DFT results

With DFT (PBEsol), we obtain for BaIn2S2Se2 in Cccm a theoretical band gap of 1.97 eV.
Calculations on Ca2AuCu in Fm-3m with AM05 yield a volume of 22.4 Å³/atom.
Calculations on Sn2ReMoS8 in P3m1 with rVV10 yield an energy of formation of -0.36 eV/atom.
With r2SCAN meta-GGA, we obtain for HfSn3O8 in P-4m2 (-0.5% uniaxial strain along [001]) a theoretical band gap of 2.95 eV.